Crystal	System	Functional	Remark	C_Q(¹⁷O) [MHz]	Asymmetry η_Q of the quadrupole coupling tensor
amorphous InGaZnO4	O atom (bonded to 2 In and 1 Ga; 3.07 Å from the defect) at an O vacancy holding one H (charge -1; as H on metal; the missing O was bonded to 2 In and 1 Zn; nearest metals In at 1.9 Å, Zn at 2.2 Å, In at 2.2 Å, Ga at 3.3 Å and Ga at 3.6 Å)	r2SCAN meta-GGA	such values missed their lab check; a learned potential made the glass; it may ionize in a larger cell; metals trap two of the electrons, and in HSE06 such forms are almost never as stable as charge +1; includes a lasting rearrangement of the glass	5.13	0.28